Formula	Case	Theory	Remark	Result
regular Si-N bond near the interface of nitrided SiO2 on the polar faces of 4H-SiC	0.3 Å into the amorphous SiO2 from interface 1, the Si face, (0001), of 4H-SiC against nitrided SiO2, total charge 0, reaction: Si-N + H2 → Si-H + H-N	HSE06 + transition-state theory with a kT/h prefactor	one path at one site in one model; more than one step, with one saddle converged; not checked against measurements	log10 of the zero-point-corrected forward rate per second (at 125 °C) -12.3; log10 of the zero-point-corrected forward rate per second (at 400 °C) -1.8; log10 of the zero-point-corrected reverse rate per second (at 125 °C) -1.6; log10 of the zero-point-corrected reverse rate per second (at 400 °C) 4.5
a Ge dangling bond (backed by two Ge and one O) near the interface of GeO2 on Ge(001)	0.9 Å into the Ge from interface 1, total charge 0, reaction: Ge-H → bare Ge + H in a nearby bond	HISS + transition-state theory with a kT/h prefactor	one path at one site in one model; not checked against measurements	log10 of the zero-point-corrected forward rate per second (at 125 °C) -14.8; log10 of the zero-point-corrected forward rate per second (at 400 °C) -3.3; log10 of the zero-point-corrected reverse rate per second (at 125 °C) 4.4; log10 of the zero-point-corrected reverse rate per second (at 400 °C) 8.1
SiO2 on Si(001) (model 3)	Si dangling bond (backed by three Si, a centre of the Pb family) near the interface, 0.9 Å into the Si from interface 1, total charge 0, reaction: Si• + H2 → Si-H + H	r2SCAN + transition-state theory with a kT/h prefactor	one path at one site in one model; the released atom ends up bonded, not free; the same calculation in HSE06 missed its lab check	log10 of the zero-point-corrected forward rate per second (at 125 °C) 0.3; log10 of the zero-point-corrected forward rate per second (at 400 °C) 5.7; log10 of the zero-point-corrected reverse rate per second (at 125 °C) 6.5; log10 of the zero-point-corrected reverse rate per second (at 400 °C) 9.4
an O vacancy near the interface of SiO2 on relaxed Si0.25Ge0.75(001)	0.1 Å into the Si0.25Ge0.75 from interface 1, total charge 0, reaction: Si-Si + H2O → Si-OH + H-Si	HISS + transition-state theory with a kT/h prefactor	one path at one site in one model; not checked against measurements	log10 of the zero-point-corrected forward rate per second (at 125 °C) -15.7; log10 of the zero-point-corrected forward rate per second (at 400 °C) -3.8; log10 of the zero-point-corrected reverse rate per second (at 125 °C) -14.3; log10 of the zero-point-corrected reverse rate per second (at 400 °C) -2.9
N dangling bond (backed by two Si and one Ga) near the interface of Si3N4 on the polar faces of GaN	1.1 Å into the amorphous Si3N4 from interface 1, the Ga face, (0001), of GaN against Si3N4, total charge 0, reaction: N• + H2 → N-H + H	HISS + transition-state theory with a kT/h prefactor	one path at one site in one model; the released atom ends up bonded, not free; an end point may not be fully relaxed; more than one step, with one saddle converged; not checked against measurements	log10 of the zero-point-corrected forward rate per second (at 125 °C) 10.8; log10 of the zero-point-corrected forward rate per second (at 400 °C) 11.9
unsaturated bond on a Si atom bonded to three N atoms, close to the interface of Si3N4 on the polar faces of Al0.25Ga0.75N	5.1 Å into the amorphous Si3N4 from interface 2, the N face, (000-1), of Al0.25Ga0.75N against Si3N4, total charge 0, reaction: Si• + H2 → Si-H + H	HISS + transition-state theory with a kT/h prefactor	one path at one site in one model; not checked against measurements	log10 of the zero-point-corrected forward rate per second (at 125 °C) 9.0; log10 of the zero-point-corrected forward rate per second (at 400 °C) 10.8
O vacancy near the interfaces of HfO2 over SiO2 on Si(001)	0.3 Å into the Si from interface 1, the upper (001) face of Si against SiO2, total charge 0, reaction: Si-Si + NH3 → Si-NH2 + H-Si	RPBE + transition-state theory with a kT/h prefactor	one path at one site in one model; not checked against measurements	log10 of the zero-point-corrected forward rate per second (at 125 °C) -33.0; log10 of the zero-point-corrected forward rate per second (at 400 °C) -14.0; log10 of the zero-point-corrected reverse rate per second (at 125 °C) -1.5; log10 of the zero-point-corrected reverse rate per second (at 400 °C) 4.6
unsaturated bond on a Ga atom bonded to three N atoms, close to the interface of SiO2 on the polar faces of GaN	0.7 Å into the GaN from interface 1, the Ga face, (0001), of GaN against SiO2, total charge 0, reaction: Ga• + H2 → Ga-H + H	HSE06 + transition-state theory with a kT/h prefactor	one path at one site in one model; the released atom ends up bonded, not free; more than one step, with one saddle converged; the reactants have a lower arrangement; not checked against measurements	log10 of the zero-point-corrected forward rate per second (at 125 °C) 5.7; log10 of the zero-point-corrected forward rate per second (at 400 °C) 8.9
SiO2 on fully strained Si0.75Ge0.25(001) (a∥ = a_Si)	Si dangling bond (backed by two Si and one Ge, a model of the Pb1 centre) near the interface, 1.0 Å into the Si0.75Ge0.25 from interface 1, total charge 0, reaction: Si-H → bare Si + H in a nearby bond	HISS + transition-state theory with a kT/h prefactor	one path at one site in one model; the same calculation in HSE06 missed its lab check	log10 of the zero-point-corrected forward rate per second (at 125 °C) -23.5; log10 of the zero-point-corrected forward rate per second (at 400 °C) -8.4; log10 of the zero-point-corrected reverse rate per second (at 125 °C) 4.3; log10 of the zero-point-corrected reverse rate per second (at 400 °C) 8.1
regular O atom near the a-Al2O3/a-InGaZnO4 interface	6.4 Å into the amorphous InGaZnO4 from interface 1, total charge +1, reaction: among the atoms of O-H, a step that breaks In-O, Zn-O and O-H and forms Zn-O and O-H	HISS + transition-state theory with a kT/h prefactor	one path at one site in one model; a more direct path may be much lower; not checked against measurements	log10 of the zero-point-corrected forward rate per second (at 125 °C) 5.0; log10 of the zero-point-corrected forward rate per second (at 400 °C) 8.5; log10 of the zero-point-corrected reverse rate per second (at 125 °C) 8.6; log10 of the zero-point-corrected reverse rate per second (at 400 °C) 10.6
a Si dangling bond (backed by two N and one O) near the interface of Si2N2O on Si(001)	3.4 Å into the amorphous Si2N2O from interface 2, total charge 0, reaction: Si-H + H2O → Si-OH + H2	RPBE + transition-state theory with a kT/h prefactor	one path at one site in one model; not checked against measurements	log10 of the zero-point-corrected forward rate per second (at 125 °C) -7.4; log10 of the zero-point-corrected forward rate per second (at 400 °C) 1.1; log10 of the zero-point-corrected reverse rate per second (at 125 °C) -14.8; log10 of the zero-point-corrected reverse rate per second (at 400 °C) -3.2
an O vacancy near the interface of amorphous HfO2 on amorphous InGaZnO4	0.8 Å into the amorphous InGaZnO4 from interface 1, total charge +2, reaction: H in the O vacancy + H on a nearby anion → the vacancy + H2	HISS + transition-state theory with a kT/h prefactor	one path at one site in one model; not checked against measurements	log10 of the zero-point-corrected forward rate per second (at 125 °C) -3.7; log10 of the zero-point-corrected forward rate per second (at 400 °C) 3.3; log10 of the zero-point-corrected reverse rate per second (at 125 °C) 6.9; log10 of the zero-point-corrected reverse rate per second (at 400 °C) 9.6
a-Al2O3/a-In3GaZn2O8 interface with a nearby oxygen vacancy	5.1 Å into the amorphous Al2O3 from interface 2, total charge +2, reaction: H in the O vacancy + H on a nearby anion → the vacancy + H2	HISS + transition-state theory with a kT/h prefactor	one path at one site in one model; the H2 is bound to the site; an end point may not be fully relaxed; not checked against measurements	log10 of the zero-point-corrected forward rate per second (at 125 °C) 0.5; log10 of the zero-point-corrected forward rate per second (at 400 °C) 5.8
O vacancy close to the o-Hf0.5Zr0.5O2(100)/a-SiO2 heterointerface	0.7 Å into the orthorhombic Hf0.5Zr0.5O2 from interface 1, total charge +1, reaction: H in the O vacancy → the vacancy + H on a nearby anion	HSE06 + transition-state theory with a kT/h prefactor	one path at one site in one model; not checked against measurements	log10 of the zero-point-corrected forward rate per second (at 125 °C) -25.3; log10 of the zero-point-corrected forward rate per second (at 400 °C) -9.5; log10 of the zero-point-corrected reverse rate per second (at 125 °C) 8.6; log10 of the zero-point-corrected reverse rate per second (at 400 °C) 10.6
N_2O≡Si dangling bond near the Si(001)/Si4O5N2 interface	1.9 Å into the amorphous Si4O5N2 from interface 1, total charge 0, reaction: Si• + H2 → Si-H + H	LC-ωPBE + transition-state theory with a kT/h prefactor	one path at one site in one model; not checked against measurements	log10 of the zero-point-corrected forward rate per second (at 125 °C) 6.0; log10 of the zero-point-corrected forward rate per second (at 400 °C) 9.1; log10 of the zero-point-corrected reverse rate per second (at 125 °C) 9.9; log10 of the zero-point-corrected reverse rate per second (at 400 °C) 11.4
a-ZrO2/a-Al2O3 interface with a nearby oxygen vacancy	0.9 Å into the amorphous Al2O3 from interface 1, total charge +1, reaction: H in the O vacancy → the vacancy + H on a nearby anion	r2SCAN + transition-state theory with a kT/h prefactor	one path at one site in one model; not checked against measurements	log10 of the zero-point-corrected forward rate per second (at 125 °C) -26.2; log10 of the zero-point-corrected forward rate per second (at 400 °C) -10.0